Computed values

LaAg2InO2Se2 (space group #99), fixed LaAg2BiO2Se2 cell; PBEsol; calculated band gap 0.0 eV
NaBaTiBiO6 (space group #216), biaxial ε_∥ = +1%, (001) plane; HSE06 (remark: doubtful: two programs disagree under PBEsol); calculated band gap 2.2 eV
Ca6HfS8 (space group Fm-3m), +3% uniaxial strain along [111], other dimensions held; SOGGA11-X; calculated band gap 5.1 eV
AlGaNb2O8 (space group #8), uniaxial [001] strain of +0.5%; GW (G0W0 from r2SCAN); calculated band gap 5.5 eV
La2STeH2 (space group #164), uniaxial [1-100] strain of +1%; DD-RSH-CAM; calculated band gap 2.6 eV
Ti2Ir2In (space group P4/mbm); TASK; calculated band gap 0.0 eV
MoRu6Co3 (space group P3m1), +1% biaxial strain in the (10-10) plane; HSE06; calculated band gap 0.0 eV
Ti5Co4Al (space group #123), biaxial ε_∥ = -3%, (110) plane; WC; calculated band gap 0.0 eV
C2N2S3 (space group #62), under 8 GPa; evGW0@r2SCAN; calculated band gap 4.1 eV
TaNbO5 (space group #8), +4.5% [001]/[010] shear strain; HSE06; calculated band gap 4.4 eV
CdGa7 (space group #225); PBEsol; calculated band gap 0.0 eV
P2Te2S (space group #166); LDA; calculated band gap 0.4 eV
MnNi6In (space group P4/mmm); HSE06; calculated band gap 0.0 eV
PbCd2Se3 (space group C2/c); r2SCAN50; calculated band gap 2.6 eV
Ga4As3Sb (space group #215); SCAN0 (remark: doubtful: the cell isn't fully relaxed); calculated band gap 1.5 eV [experimental value: GaAs0.75Sb0.25 (alloy, F-43m): band gap 1.08 eV (film, 300 K, photoemission)]
Pt7Al (space group #225), +3% strain along the [111] axis, no transverse cell relaxation; HSE06; calculated band gap 0.0 eV
Ga4Te2SeS (space group #6), uniaxial [010] strain of +1%; r2SCAN+D3(BJ); calculated band gap 0.6 eV
ZrSeTe (space group #11); M11-L; calculated band gap 0.3 eV
CaPbTl2Se2Cl2 (space group #160); HSE06; calculated band gap 1.8 eV
Sc3BP4 (space group R3m), on the lattice of Al3BP4; HSE06; calculated band gap 1.5 eV
BaCaGeS4 (space group P21/m), -2% uniaxial strain along [100]; vdW-DF3-opt2; calculated band gap 2.4 eV
C7H7FN2S (space group #2), under 2 GPa; HSEsol; calculated band gap 4.1 eV
SrSn2Te3 (space group Immm); PBEsol; calculated band gap 0.6 eV
In3Ga2As5 (space group #5), biaxial ε_∥ = +2.4%, (100) plane; r2SCANh; calculated band gap 0.5 eV